Calculated properties

Within GGA-PBEsol, the MgYSc(100) surface (space group P4/nmm, #129) (6.7 Å film) is found to have a surface energy of 1.1 J/m2. Within GGA-PBEsol, the Ag₂CuAl(110) surface (space group P4mm, #99) (4.3 Å film) is found to have a surface energy of 1.2 J/m2. Within GGA-PBEsol, the ScIrGa(101̄0) surface (space group P6̄2m, #189) (18.2 Å film) is found to have a surface energy of 1.8 J/m2. The (11-20) surface of KRhTe2 (space group R3m) (6.1 Å film) was studied in HSE (remark: doubtful: it includes the strain energy of another functional's geometry), where its surface energy equals 0.6 J/m2. Within HSEsol, the (11-20) surface of AgAl7 (space group R-3m) (4.3 Å film) (remark: doubtful: it includes the strain energy of another functional's geometry) is found to have a surface energy of 1.1 J/m2. Within GGA-PBEsol, the (110) surface of VPt3Zn2 (space group P4/mmm) (7.8 Å film) is found to have a surface energy of 2.3 J/m2. Within MACE-MPA-0 (machine-learned potential), the (101) surface of Ca4AuZn (space group P4/mmm) (10.5 Å film) is found to have a surface energy of 0.6 J/m2. the Y₅NiAu₄(101) surface (space group P4/mmm, #123) (6.9 Å film) was studied in AM05 (remark: doubtful: it includes the strain energy of another functional's geometry), where its surface energy equals 1.4 J/m2. Within PET-OMAD-S (machine-learned potential), the orthorhombic AgGaS₂(010) surface (7.9 Å film) is found to have a surface energy of 0.4 J/m2. the Pt₂Sn(100) surface (space group I4/mmm, #139) (5.9 Å film) was studied in GGA-PBEsol, where its surface energy equals 1.6 J/m2. Within HSE, the hexagonal Ti₃Sn(101̄1) surface (3.4 Å film) (remark: doubtful: it includes the strain energy of another functional's geometry) is found to have a surface energy of 2.0 J/m2. Within BEEF-vdW, the Zr₂BN(001) surface (space group Cmcm, #63) (6.4 Å film) (remark: doubtful: it includes the strain energy of another functional's geometry) is found to have a surface energy of 2.5 J/m2. Within HSE, the (110) surface of MgRuGa (space group I4mm) (9.0 Å film) (remark: doubtful: it includes the strain energy of another functional's geometry) is found to have a surface energy of 1.6 J/m2. Within r2SCAN+SOC, the (10-10) surface of La2Ir (space group P-3m1) (3.6 Å film) is found to have a surface energy of 1.0 J/m2. Within HSE12s, the (110) surface of Co5CuGa4 (space group P4/mmm) (4.0 Å film) (remark: doubtful: it includes the strain energy of another functional's geometry) is found to have a surface energy of 0.5 J/m2. Within PET-OMat-S (machine-learned potential), the SrZnBiSb(100) surface (space group I4/mmm, #139) (6.7 Å film) (remark: doubtful: the cell's symmetry or starting geometry may have kept it from a lower structure) is found to have a surface energy of 0.5 J/m2. the Sr₂CdO₃(101̄0) surface (space group P3̄m1, #164) (15.4 Å film) was studied in r²SCAN (remark: doubtful: the cells may differ in a second way, such as a distortion that only some of them made, so their differences needn't come from the stated change), where its surface energy equals 1.4 J/m2. Within GGA-PBEsol, the Pd₂AgZn₆(101̄0) surface (space group P6̄2m, #189) (19.2 Å film) is found to have a surface energy of 1.3 J/m2. The (10-10) surface of Mg3ZnAl3Ge2 (space group P-62m) (11.7 Å film) was studied in r²SCAN, where its surface energy equals 0.8 J/m2. Within r²SCAN, the RhPtPd₄(001) surface (space group C2/m, #12) (12.6 Å film) is found to have a surface energy of 2.2 J/m2. Within BEEF-vdW, the CaAgBi(101̄0) surface (space group P6₃mc, #186) (8.3 Å film) (remark: doubtful: it includes the strain energy of another functional's geometry) is found to have a surface energy of 0.7 J/m2. the La₃ZnN(112̄0) surface (space group R3̄c, #167) (3.5 Å film) was studied in HSE (remark: doubtful: it includes the strain energy of another functional's geometry), where its surface energy equals 1.0 J/m2. The (110) surface of MgZnGa (space group C2/m) (11.1 Å film) was studied in PET-MAD-S 1.6 (machine-learned potential), where its surface energy equals 1.1 J/m2. The (100) surface of ScNi2Al2 (space group P4/nmm) (3.8 Å film) was studied in r2SCAN+rVV10, where its surface energy equals 1.7 J/m2.